DFT results

With TASK, we obtain for an O vacancy near the interface of amorphous ZrO2 on amorphous Al2O3 (1.9 Å into the amorphous Al2O3 from interface 1, at a site bonded to 3 Al) (remark: one site in one model; a metastable level in HSE06; includes a wider rearrangement of the stack; not converged with the cell's size; the same calculation in HSE06 missed its lab check) a transition level above valence band of amorphous ZrO2 (+1/0) of 3.31 eV.